Simulation summary

compound; symmetry; functional; frequency of the lowest Γ-point optical mode (negative values denote imaginary frequencies) [cm^-1]
AlF₆Ga; R3̄; WC; 130.5